H-terminated Si(100)-(2×1) with 6.8 H per nm² replaced by F, one impact of a neutral 25 eV Ar atom, at normal incidence onto a 0 K slab, aimed 0.1 Å from the highest Si, flight line 0.59 Å from F (height 1.5 Å above the top) and 0.10 Å from Si (at the top)
functional: r2SCAN molecular dynamics
remark: not checked against measurements; one trajectory, not a mean
count of broken slab bonds among the remaining atoms after relaxation: 2
newly formed bond count in the slab among the atoms that remain, after relaxation: 2

Sr single atom + 2 V_S (adjacent, both top layer) in free-standing 1H-WS2 monolayer
functional: rev-vdW-DF2 on r2SCAN+rVV10 geometries
remark: not checked against measurements
out-of-plane diffusion barrier across the sheet from the top side, from the landing site: 8.98 eV
energy barrier for penetration through the sheet from below, measured from the landing site: 9.20 eV

4H-CSi [P63mc, No. 186], O substitutional on C complexed with a Mg substitutional on Si (OC–MgSi), most favourable atomic arrangement for each defect charge
functional: HSE06
remark: not checked against measurements
min eig(P_ij), elastic dipole tensor, q = +1, E_F − E_VBM = 0 (positive for expansion): 2.3 eV
intermediate principal double-force moment of the defect (elastic dipole, positive = expansive), charge +1, Fermi level at the top of the valence band: 4.6 eV
largest principal elastic dipole component, q = +1, Fermi level referenced to and set at the VBM (positive sign for lattice dilation): 11.7 eV

thermal ALD of CoSi2 on Si-terminated CoSi2(111) from Co(iPr-dad)2, then Si2Cl6, then H2, doses: 10 Pa for 2 s then 100 Pa for 10 s then 100 Pa for 10 s, with 5 s purges, iPr-dad: 1,4-diisopropyl-1,4-diazabutadiene
functional: a mean-field microkinetic model on optB88-vdW//rev-vdW-DF2 (worse than guessing on published processes)
remark: this model missed its lab check; growth from the precursor alone may be false; the model has no sink for the precursor's carbon, so any that stays limits growth; some by-products' volatility is assumed; no growth of CoSi2, with solid Si3N4 favoured; that may be false, as this functional puts deposition too far uphill
net per-cycle Co growth at 200 °C: 0.00 atoms/nm²
net per-cycle Si growth at 200 °C: 0.011 atoms/nm²

a regular Si-Si bond with added H and OH near the interface of SiO2 on Si0.75Ge0.25(001) strained to Si, 1.6 Å into the Si0.75Ge0.25 from interface 1
functional: HISS
remark: one site in one model; a lower structure may be missing; its depth differs with its charge; not checked against measurements
binding energy (positive if bound) relative to a free H atom and a free OH radical (charge +2 before and after): 6.27 eV
binding energy (positive if bound) relative to a free H atom and a free OH radical (charge +1 before and after): 6.02 eV
binding energy (positive if bound) relative to a free H atom and a free OH radical (charge 0 before and after): 5.46 eV
binding energy (positive if bound) relative to a free H atom and a free OH radical (Fermi level at the VBM of Si0.75Ge0.25): 5.46 eV
binding energy (positive if bound) relative to a free H atom and a free OH radical (Fermi level at mid-gap of Si0.75Ge0.25): 5.46 eV
binding energy (positive if bound) relative to a free H atom and a free OH radical (Fermi level at the CBM of Si0.75Ge0.25): 5.46 eV

AlAs [F-43m, No. 216], As-site Si at the 30° Al-core Shockley partial, Burgers vector 1/6⟨112⟩, line along ⟨110⟩, glide plane (111), core structure: glide set, with its core atoms paired along the line, one defect per 16.1 Å of line
functional: r²SCAN
remark: this method missed its lab check in Si; includes the potential of a charged line, which depends on the cell
dislocation binding energy for a Fermi level 0.69 eV above the valence band maximum, positive if attractive: 0.74 eV
dislocation binding energy for a Fermi level 1.4 eV above the valence band maximum, positive if attractive: 0.05 eV

inward diffusion of F at the Ni-terminated δ-Ni2Si(100) surface, axes b < a < c, 1.9 F atoms/nm², from its most stable site on the surface to that up to 2.15 Å deep
functional: BEEF-vdW + harmonic transition-state theory on rescaled rev-vdW-DF2 geometries and vibrations
remark: not checked against measurements; rough, as the saddle is mainly a motion of other atoms; the saddle leads to a state with a displaced host atom
log10 k (k in s⁻¹) at 200 °C: -27.4
log10 k (k in s⁻¹) at 300 °C: -20.5
log10 k (k in s⁻¹) at 400 °C: -15.6

amorphous HfO2 film with TiN(001) top and bottom electrodes, Hf atom (bonded to 5 O at 2.01 to 2.43 Å and 2 N at 2.12 to 2.50 Å; bonded to the added N; 2.6 Å into the amorphous HfO2 from the electrode's outer plane) at interstitial N (2.2 Å into the amorphous HfO2 from the electrode's outer plane) in a stack
functional: PBEsol ΔSCF on r2SCAN geometries
remark: atoms' shifts narrowly missed their lab check; one small model of the interface; the stack has a lower, rebuilt form; includes a wider rearrangement of the stack; the oxide's binding energies are probably too high
Hf 4f chemical shift with respect to HfF4 vapour (solid's binding energy from the Fermi level, vapour's from the vacuum level): -8.81 eV

adsorbed AlH(CH3)2 on Me-amd-precovered (3.0 nm⁻²) Al/Ni-terminated NiAl(110), 1.64 nm² cell, Me-amd: N,N'-dimethylacetamidinate
functional: RPBE//rev-vdW-DF2
remark: the same calculation in rev-vdW-DF2 missed its lab check on clean surfaces; the clean surface's cell may differ in width
change in adsorption energy relative to the clean surface (positive = weaker binding): 2.53 eV

amorphous indium-gallium oxide (3:1 In:Ga), O atom (neighbours Ga at 1.92 Å (which has 4 O), Ga at 2.00 Å (5 O), In at 2.32 Å (6 O), In at 2.34 Å (6 O); 2.5 Å from the defect) at an O vacancy (charge +2; the missing O was bonded to 3 In and 1 Ga; nearest metals In at 2.0 Å, In at 2.0 Å, Ga at 2.2 Å, In at 2.6 Å and Ga at 3.7 Å)
functional: r2SCAN ΔSCF
remark: not checked against measurements; a learned potential made the glass; without the cell's charged background, about 0.2 eV higher per unit of positive charge
O 1s BE shift vs. mean O BE of the defect-free film: 0.54 eV

bulk GaSb (F-43m) in which Ge substitutes for 6.25% of the Sb (N_Ge = 1.1×10²¹ cm⁻³), periodic doping, neutral charge state, lattice vectors held at pristine r2SCAN+rVV10 values, SOC off
functional: TASK on r2SCAN geometries
remark: not checked against measurements
number of free holes per dopant atom: 1

Al3Pd2 [P-3m1, No. 164], free-standing (11-20) slab, 0.42 nm thick,, thickness of 2 atomic planes
functional: r²SCAN
remark: this method missed its lab check on elements' work functions
workfunction ϕ: 4.71 eV